DFT results

1. Nb12Al5SiC6 in P-62m: r2SCAN crystallographic density Dx 6.48 g/cm3, cohesive energy per atom 6.65 eV/atom, D(EF) 0.367 per eV per atom